compound & system & functional & remark & ionisation energy (polarization's positive face) [eV] & ionisation energy (polarization's negative face) [eV] & electron affinity (polarization's positive face) [eV] & electron affinity (polarization's negative face) [eV] & calculated band gap (counting any surface states) [eV] \\
\hline
a free-standing (011) film of 12 cation layers cut from polar orthorhombic (Pca21) Hf0.5Zr0.5O2 & polar axis c, Hf and Zr in alternate planes, bare & one-shot HSE06 on r2SCAN+rVV10 orbitals and geometries & not checked against measurements; it may have no barrier to the lower form; only metastable; the k-mesh can miss a band edge & 4.14 & 7.14 & 1.37 & 4.36 & 2.8 \\